Computed values

gaseous SiF4(PMe3)⁺ (doublet, in loosely held pieces, cation of: tetrafluoro(trimethylphosphine)silicon) was studied in ωB97X-D3(BJ), where its Si Hirshfeld charge equals 0.70 e, its lowest F Hirshfeld atomic charge equals -0.17 e, its maximum Hirshfeld partial charge among the F atoms equals -0.15 e, its Hirshfeld N_α − N_β for the Si atom equals 0.01, its lowest Hirshfeld spin population (N_α − N_β) on one F atom equals 0.00 and its maximum Hirshfeld spin population on a single F atom equals 0.01.

A Se-vacancy complex (Se_Si–V_Si) in Si (net spin moment: 1 μB for charge +1, 2 μB for charge 0) was studied in DD-r²SCAN (remark: the spin is unsure), where its charge-state transition level (1+/0) referenced to the VBM equals 0.50 eV and its charge-state transition level (1+/0) under the CBM equals 0.65 eV.

A full inhibitor layer of butylphosphonic acid (bound by BuPO3H2 + OH* → PC4H10O3* + H2O) on Cu2O(100) with 5.6×10¹⁴ cm⁻² bridging OH (copper native oxide model) (supercell area 1.43 nm², surface density 5.6 molecules per nm²) was studied in r²SCAN+rVV10, where its maximum gap diameter in the layer after loss of its most weakly bound molecule equals 1.3 angstrom, its projected vdW area of the molecules per unit surface area, overlaps counted once equals 1, its largest opening diameter equals 0.0 angstrom and its average layer height above the surface, taken at the molecules' uppermost atoms equals 7.0 angstrom.

cubic Ta (Im-3m) (stretched along [211], otherwise unconstrained) was studied in PBEsol (remark: not checked against measurements), where its ε_eng at peak tensile stress equals 17.5 %.